First-principles data

r2SCAN+rVV10//rev-vdW-DF2 run on reaction Ru(C6H6)(chd)* → Ru(cyclo[CH2CHCHCHCHCH])(C6H6)* + H* on Ru(0001) precovered with 5.0 O per nm², 1.59 nm² cell, chd: 1,3-cyclohexadiene (remark: the same calculation in rev-vdW-DF2 missed its lab check on clean surfaces' barriers; any barrier to entering the layer is left out) finished: energy of the transition state relative to the gas-phase reactant = -0.52 eV
RPBE//rev-vdW-DF2 run on the reaction HCl* → Cl* + H* on Si-terminated tetragonal MoSi2(112) precovered with 9.7 F per nm², 1.24 nm² cell (remark: the surface itself rearranges; may include a further rebuilding of the surface; any barrier to entering the layer is left out) finished: energy of the transition state relative to the gas-phase reactant = 0.86 eV
r2SCAN+rVV10//rev-vdW-DF2 run on CH3OH* dissociation to CH3O* + H* on CO/Rh(111) with 6.0 CO species/nm², simulation cell of 1.01 nm² in the surface plane (remark: the same calculation in rev-vdW-DF2 missed its lab check on clean surfaces' barriers; any barrier to entering the layer is left out; the slab's lower magnetic state isn't used) finished: energy of the transition state relative to the gas-phase reactant = 0.02 eV
RPBE//rev-vdW-DF2 run on the reaction SiF3I* → SiF3* + I* on Si-terminated PtSi(011) (axes b < a < c) finished: energy of the transition state relative to the gas-phase reactant = 0.68 eV